Computed values

AlIn<sub>5</sub>P<sub>6</sub> [P-4m2], at 6 GPa / GLLB-SC / hole effective mass (harmonic mean over directions): 0.256 m₀